1. Mo_3 adsorbed on O-for-N substituted TiN(111) (the next N layer fully replaced by O), lowest-energy structure lying parallel to the surface: r2SCAN+rVV10 (remark: an idealized termination) shortest Mo-Mo distance in the cluster 2.23 Å, nearest-neighbor distance to a surface O atom 2.06 Å, Q_Bader of the cluster 1.64 e, net Hirshfeld spin moment of the cluster 0.0 Bohr magnetons, adhesion energy of the cluster to the support, without cluster relaxation energy (positive = attractive) 5.28 eV
2. cluster of 4 Mo atoms on α-cristobalite SiO₂(101) with 4.9 surface F per nm², most stable three-dimensional or standing geometry: r2SCAN+rVV10 shortest Mo-Mo distance in the cluster 2.06 Å, nearest-neighbor distance to a surface O atom 2.22 Å, Q_Bader of the cluster 0.97 e, net Hirshfeld spin moment of the cluster 0.0 Bohr magnetons, adhesion energy of the cluster to the support, without cluster relaxation energy (positive = attractive) 2.22 eV